| Compound | Symmetry | System | Functional | Theoretical VBM–CBM gap [eV] |
|---|---|---|---|---|
| AgPb2Br5 | C2/c | at 2 GPa | HSE06 | 3.01 |